compound; space group; case; theory; remark; result
ordered Al₀.₅Ga₀.₅N; P3m1, no. 156; -1.5% [1-100] uniaxial strain; optB86b-vdW; -; V/N 11.0 Å3/atom
Ta₂O₅ (tantalum(V) oxide); Pmmn, no. 59; +2.25% (001) biaxial strain, out-of-plane dimension fixed; r2SCAN meta-GGA; doubtful: it includes the strain energy of another functional's geometry; E_strain 17.41 meV per atom
BaSrCaMgSn₂O₈; P3m1, no. 156; -; r2SCAN meta-GGA; -; electron effective mass 0.39 m₀
TiMo₃S₄Se₄; Pm, no. 6; -; PBE+D3(BJ); -; average distance from the Ti site to its 6 nearest neighbors 2.458 Å
ScInAl₂O₆; P-3m1, no. 164; -2% [11-20] uniaxial strain; DFT (PBEsol); -; V/N 10.6 Å3/atom
TlGaTe₂ (thallium gallium ditelluride); -; atomically thin sheet; DFT (PBEsol); -; average in-plane Young's modulus of the sheet 44.67 N/m
HfSi₃O₈; P2/m, no. 10; -; r2SCAN+D3(BJ)-ATM; -; V/N 8.9 Å3/atom
GaAlAsSb; R3m, no. 160; (0001) in-plane biaxial strain of +1.6%; DFT (PBE); -; V/N 27.7 Å3/atom
ordered GaP₀.₂₅As₀.₇₅; Pm, no. 6; -; PET-OMAD-S+D3(BJ) (machine-learned potential); -; V/N 21.3 Å3/atom
PrOCl (praseodymium oxide chloride); P4/nmm, no. 129; -; DFT (PBE); -; net magnetic moment μ 0.67 Bohr magnetons per atom
HfSSe; P3m1; -; PBE+D3(BJ); -; V/N 22.9 Å3/atom
Cd₃SeTe₂; P3m1, no. 156; -0.5% [1-100] uniaxial strain; PET-MAD-S 1.6 (machine-learned potential); -; "E_strain 0.115 meV per atom; uniaxial normal stress (compression negative) -0.211 GPa"